DFT results

compound	symmetry	system	functional	remark	result
InAlNSb	P3m1	neutral Sb-on-In antisite (3-fold site), 32-atom cell	LDA	-	electronic density of states near the Fermi level (within about 0.4 eV) 0.199 states/eV per atom
cubic MgZrPdZn	F-43m	-	OFR2	-	electronic density of states near the Fermi level (within about 0.4 eV) 0.499 states/eV per atom
Y4ScS5	I4/mmm	neutral S vacancy (next to 1 Sc and 5 Y), 50-atom cell	r2SCAN	-	electronic density of states near the Fermi level (within about 0.4 eV) 0.464 states/eV per atom
tetragonal Ba2CuGa3Ge4	P-4m2	-	r2SCAN+SOC	-	electronic density of states near the Fermi level (within about 0.4 eV) 0.288 states/eV per atom
RuCoCu2Al6	P3m1	-	AM05	-	electronic density of states near the Fermi level (within about 0.4 eV) 0.398 states/eV per atom
orthorhombic Ti5MnIr6	Immm	Pt_Ir (13-fold site), 1/12 substitution	r2SCAN+rVV10	-	electronic density of states near the Fermi level (within about 0.4 eV) 0.610 states/eV per atom; electron spin polarization in an energy window around EF -13.59 %; total magnetization of the cell 5.754 μ_B; maximum local spin moment 3.834 μ_B
monoclinic SmCu2Si2	C2/m	-	HSE06	-	electronic density of states near the Fermi level (within about 0.4 eV) 0.287 states/eV per atom; maximum local spin moment 5.134 μ_B
D019 WIr3	P63/mmc	Ta_W, dopant: Ta, 25%	LAK	-	electronic density of states near the Fermi level (within about 0.4 eV) 0.479 states/eV per atom
rhombohedral MgSc4PtCu2	R-3m	V_Cu⁰, cell size N_atoms = 32	HSEsol	-	electronic density of states near the Fermi level (within about 0.4 eV) 0.591 states/eV per atom
orthorhombic Zr4Fe2As3	Amm2	-	LDA	-	electronic density of states near the Fermi level (within about 0.4 eV) 0.811 states/eV per atom; electron spin polarization in an energy window around EF -30.73 %; maximum local spin moment 1.599 μ_B
tetragonal Ba2MgAl7	P-4m2	V_Ba⁰, cell size N_atoms = 30	r2SCAN+SOC	-	electronic density of states near the Fermi level (within about 0.4 eV) 0.328 states/eV per atom
monoclinic CoRuP2	P21/m	-	r2SCAN	-	electronic density of states near the Fermi level (within about 0.4 eV) 0.397 states/eV per atom
BaRh2Ge2	I4/mmm	-	HSE06	-	electronic density of states near the Fermi level (within about 0.4 eV) 0.226 states/eV per atom
trigonal HfZr3Se6Te2	P3m1	Cl_Se (site 2 of 6), 1/24 substitution	SCAN+rVV10	-	electronic density of states near the Fermi level (within about 0.4 eV) 0.233 states/eV per atom
CsAgCl3	I4/mmm	neutral Ag vacancy (6-fold site), 40-atom cell	r2SCAN-L	-	electronic density of states near the Fermi level (within about 0.4 eV) 0.284 states/eV per atom
rhombohedral Ca4MgIn3	R-3m	-	PBEsol+D3(BJ)	-	electronic density of states near the Fermi level (within about 0.4 eV) 0.527 states/eV per atom
cubic YPdZn4	F-43m	Zr_Y, 1/4 substitution	OFR2	-	electronic density of states near the Fermi level (within about 0.4 eV) 0.526 states/eV per atom
trigonal Sc3Ag4Ge2	P31m	-	r2SCAN	-	electronic density of states near the Fermi level (within about 0.4 eV) 0.441 states/eV per atom
rhombohedral Ba2RhNi	R3m	Ni_Rh⁰, cell size N_atoms = 28	r2SCAN	-	electronic density of states near the Fermi level (within about 0.4 eV) 0.703 states/eV per atom; electron spin polarization in an energy window around EF -3.55 %; total magnetization of the cell 4.826 μ_B; maximum local spin moment 0.110 μ_B
cubic Co4Al3Ga5	P-43m	-	WC	-	electronic density of states near the Fermi level (within about 0.4 eV) 0.612 states/eV per atom
TaWMo3	I4mm	V substituting for W, 1 in 5	MS0	-	electronic density of states near the Fermi level (within about 0.4 eV) 0.423 states/eV per atom
tetragonal Sr3Nb2O7	I4/mmm	V_O⁰ (site 1 of 3), cell size N_atoms = 24	r2SCAN	-	electronic density of states near the Fermi level (within about 0.4 eV) 0.423 states/eV per atom
cubic HfV3N4	Pm-3m	-	r2SCAN	-	electronic density of states near the Fermi level (within about 0.4 eV) 0.845 states/eV per atom
rhombohedral NiSnSb	R-3m	-	OFR2	-	electronic density of states near the Fermi level (within about 0.4 eV) 0.505 states/eV per atom
tetragonal Nb2Ni	I4/mcm	Mo_Nb, 1/16 substitution	mBEEF	-	electronic density of states near the Fermi level (within about 0.4 eV) 1.020 states/eV per atom
monoclinic NiCu3	C2/m	V_Cu⁰ (site 1 of 3), cell size N_atoms = 32	optB88-vdW+U	-	electronic density of states near the Fermi level (within about 0.4 eV) 0.297 states/eV per atom
tetragonal PdPtNi2GeTi	P4mm	-	PBEsol	doubtful: the average over energy may be far from the value at the Fermi level itself, and can even change the other way	electronic density of states near the Fermi level (within about 0.4 eV) 0.471 states/eV per atom
BaPdRhGe2	I-4m2	Au substituting for Pd, 1 in 5	r2SCAN	-	electronic density of states near the Fermi level (within about 0.4 eV) 0.606 states/eV per atom
monoclinic Fe5Ge3	C2/c	Mo_Fe (site 1 of 3), 1/20 substitution	r2SCAN	-	electronic density of states near the Fermi level (within about 0.4 eV) 0.547 states/eV per atom; electron spin polarization in an energy window around EF -33.52 %; total magnetization of the cell 46.68 μ_B; maximum local spin moment 2.747 μ_B
trigonal Ni2AuCuSn4	P-3m1	-	r2SCAN	-	electronic density of states near the Fermi level (within about 0.4 eV) 0.421 states/eV per atom
orthorhombic ZrAuGaSn	Pmmm	-	LDA	-	electronic density of states near the Fermi level (within about 0.4 eV) 0.454 states/eV per atom
tetragonal BaTa4O6	P4/mmm	-	HSE06	-	electronic density of states near the Fermi level (within about 0.4 eV) 0.141 states/eV per atom